{"compound": "Ta3CSe3", "space_group": "No. 148", "system": "2D slab, 2L", "method": "r2SCAN+D3(BJ)", "work function φ [eV]": 4.72}
{"compound": "SnNbTiHf", "system": "thin (110)-oriented layer, thickness: approx. 12 Å", "method": "DFT-HSE06", "work function φ [eV]": 4.47}
{"compound": "(111)-oriented Ni3Sb surface", "space_group": "No. 221", "system": "8.5 Å thick film", "method": "DFT-PBEsol", "work function φ [eV]": 4.65}
{"compound": "(100)-oriented SnLaMg surface", "space_group": "No. 129", "system": "13.8 Å thick film", "method": "DFT-HSE06", "work function φ [eV]": 3.42}
{"compound": "(100)-oriented InPtMg surface", "space_group": "No. 107", "system": "8.7 Å thick film", "method": "rev-vdW-DF2", "work function φ [eV]": 4.07}
{"compound": "Fe8N", "system": "thin (101)-oriented layer, roughly 8 Å in thickness, outermost Fe sites occupied by Mn", "method": "DFT-PBEsol", "work function φ [eV]": 4.70}
{"compound": "(110)-oriented Al2CuIr surface", "space_group": "No. 67", "system": "8.6 Å thick film", "method": "DFT (LDA)", "work function φ [eV]": 4.96}
{"compound": "(010)-oriented AlAu4 surface", "space_group": "No. 65", "system": "4.9 Å thick film", "method": "DFT-r2SCAN", "work function φ [eV]": 4.75}
{"compound": "(100)-oriented Cr8V surface", "space_group": "No. 139", "system": "8.5 Å thick film", "method": "DFT-r2SCAN", "work function φ [eV]": 4.32}
{"compound": "Ni3Cu", "space_group": "C2/m", "system": "(010) surface, 6.2 Å film", "method": "DFT-r2SCAN", "work function φ [eV]": 4.49}
{"compound": "(100)-oriented InCu4Au4 surface", "space_group": "No. 87", "system": "8.0 Å thick film", "method": "DFT-r2SCAN", "work function φ [eV]": 4.48}
{"compound": "(001)-oriented Al8Ti surface", "space_group": "No. 139", "system": "3.9 Å thick film", "method": "DFT-PBEsol", "work function φ [eV]": 4.34}
{"compound": "(100)-oriented NiZnYGe2 surface", "space_group": "No. 119", "system": "6.0 Å thick film", "method": "BEEF-vdW", "work function φ [eV]": 4.22}
{"compound": "AgInBi", "space_group": "Immm", "system": "(001) surface, 17.6 Å film", "method": "DFT-PBEsol", "work function φ [eV]": 4.31}
{"compound": "(110)-oriented InRh5Ta4 surface", "space_group": "No. 123", "system": "6.1 Å thick film", "method": "DFT-HSE06", "work function φ [eV]": 4.45}
{"compound": "(110)-oriented Ru5V4Zr surface", "space_group": "No. 123", "system": "4.2 Å thick film", "method": "r2SCAN+D3(BJ)", "work function φ [eV]": 4.47}
{"compound": "PoBiBr", "space_group": "No. 156", "system": "2D slab, 3L", "method": "rVV10", "remark": "doubtful: the k-mesh, or the interpolation on it, may be too coarse", "work function φ [eV]": 3.91}
{"compound": "(001)-oriented CuNi2Ti surface", "space_group": "No. 59", "system": "13.1 Å thick film", "method": "DFT (LDA)", "work function φ [eV]": 4.45}
{"compound": "(100)-oriented InAgTi surface", "space_group": "No. 12", "system": "14.3 Å thick film", "method": "DFT-r2SCAN", "work function φ [eV]": 4.09}
{"compound": "Hf2CuGa", "space_group": "Fm-3m", "system": "(110) surface, 4.6 Å film", "method": "DFT-r2SCAN", "work function φ [eV]": 4.24}
{"compound": "(11-20)-oriented AgAuSr surface", "space_group": "No. 187", "system": "7.1 Å thick film", "method": "DFT (LDA)", "remark": "doubtful", "work function φ [eV]": 3.38}
{"compound": "ZnAu2Mn", "system": "thin (110)-oriented layer, roughly 9 Å in thickness, outermost Au sites occupied by Ag", "method": "DFT-r2SCAN", "work function φ [eV]": 4.44}
{"compound": "(11-20)-oriented BiSnPt2 surface", "space_group": "No. 187", "system": "8.5 Å thick film", "method": "AM05", "work function φ [eV]": 4.20}
{"compound": "MnFe4Al3", "space_group": "P4/mmm", "system": "(110) surface, 4.0 Å film", "method": "DFT-PBEsol", "work function φ [eV]": 4.39}